DFT results

Q: What does GW (G₀W₀@r2SCAN) give for YSeH (space group #187)?
A: The calculated min. direct gap is 3.191 eV and the median energy of optical excitations is 6.435 eV.

Q: What does HSE give for CaTiNb2O8 (space group #119) (cell parameters taken from CaZrNb2O8)?
A: The calculated min. direct gap is 3.181 eV and the median energy of optical excitations is 8.129 eV.

Task: estimate the GGA-PBEsol result for Cs2AuBi (space group Cmcm) (+3% biaxial strain in the (100) plane).
Answer: calculated min. direct gap 0.709 eV

Task: estimate the WC result for KPtO6I (space group P312).
Answer: calculated min. direct gap 2.133 eV

Task: estimate the HSE result for Ti4PtS10 (space group #12).
Answer: calculated min. direct gap 1.002 eV

Task: estimate the r2SCAN+D3(BJ) result for C34H16 (space group #14) (biaxial ε_∥ = -1.5%, (001) plane).
Answer: calculated min. direct gap 1.568 eV

Task: estimate the HSE06+D3 result for C18H16N2S4 (space group #2).
Answer: calculated min. direct gap 1.605 eV

Task: estimate the MS1 result for Hg2Zn5S7 (space group #160).
Answer: calculated min. direct gap 0.696 eV